1. 4H-SiC in P63mc, Be on Si's site next to Ti on Si's site, 4H polytype, charge -1, spin 1/2, on the hexagonal site of Si and the quasi-cubic site of Si, about C1 symmetry, nucleus: C with 4 Si at 1.89 to 1.90 Å, 2.96 Å from the atom with the most spin: HSE06 hybrid DFT isotropic ¹³C hyperfine coupling a 11.7 MHz, axial ¹³C hyperfine coupling b (A∥ = a + 2b) 6.42 MHz, net spin on the atom (in its Voronoi cell) 0.056 electrons, net s spin on the atom (in its PAW sphere) 0.003 electrons, net p spin on the atom (in its PAW sphere) 0.034 electrons
2. C (carbon) in #227, Ge on a lattice site adjacent to a C interstitial, charge -1, spin 1/2, about Cs symmetry, nucleus: C with 3 C at 1.33 to 1.44 Å and 1 Ge at 2.08 Å, part of the defect, 1.33 Å from the atom with the most spin: DD-PBE0 on HSE06 geometries isotropic ¹³C hyperfine coupling a -24.6 MHz, axial ¹³C hyperfine coupling b (A∥ = a + 2b) -2.25 MHz, net spin on the atom (in its Voronoi cell) 0.002 electrons